chrysoberyl (beryllium aluminium oxide) | r2SCAN, under hydrostatic pressure | bulk modulus under hydrostatic pressure 237 GPa
Ni₂Pt₃ in P4/m | r2SCAN, under hydrostatic pressure | bulk modulus under hydrostatic pressure 238 GPa
4H-aluminium nitride in P6₃mc | r2SCAN, under hydrostatic pressure | bulk modulus under hydrostatic pressure 211 GPa